Simulation summary

FePd [R-3m], (11-20) surface, 9.3 Å film / optB88-vdW / electron work function: 4.67 eV
tetragonal W$_2$Mo (0 0 1) surface [I4/mmm], 4.7 Å slab / optB88-vdW / electron work function: 4.50 eV
Pt2Si3 [P63/mmc], (0001) surface, 18.0 Å film / rSCAN / electron work function: 4.38 eV
tetragonal BaFe$_2$P$_2$ (1 0 1) surface [I4/mmm], 7.2 Å slab / DFT (PBEsol) (remark: doubtful) / electron work function: 4.22 eV
CrSi2-type TaGe$_2$ (0001) surface, 6.7 Å slab / DFT (PBEsol) / electron work function: 4.39 eV
YNi2Si2 [I4/mmm], (100) surface, 4.0 Å film / PW91 / electron work function: 4.30 eV
PtCu, (11-20)-oriented film, ~10 Å thick ({110} of the parent cubic lattice) / AM05 / electron work function: 4.76 eV
trigonal BiVC$_2$ [P3m1], 2D form, 2-layer-thick film / DFT-LDA (remark: doubtful) / electron work function: 4.44 eV
AlSnN$_2$Br, (100)-oriented film, slab thickness of about 7 Å, surface indexed in the ordered cell / DFT (PBEsol) / electron work function: 5.32 eV
rhombohedral NaMoO$_2$ (11-20) surface [R-3m], 7.1 Å slab / r2SCAN meta-GGA / electron work function: 2.35 eV
Nb2SC [Imm2], (010) surface, 6.4 Å film / DFT (PBE) / electron work function: 4.89 eV
hexagonal WMo$_2$N$_3$ (11-20) surface [P-6m2], 8.5 Å slab / DFT (PBEsol) / electron work function: 4.45 eV
zinc blende TaC (1 1 0) surface, 11.9 Å slab / DFT (PBE) / electron work function: 3.85 eV [experiment: TaC (Fm-3m): work function = 3.8 eV]
rock salt HfN (0 0 1) surface [Fm-3m], 8.9 Å slab / DFT-LDA / electron work function: 2.56 eV [experiment: HfN (Fm-3m): work function = 3.7 eV]
tetragonal LiSc (1 0 0) surface [P4/nmm], 6.4 Å slab / r2SCAN meta-GGA / electron work function: 2.94 eV
rhombohedral Fe$_3$Co$_2$ (0001) surface [R-3m], 12.3 Å slab / r2SCAN meta-GGA / electron work function: 4.37 eV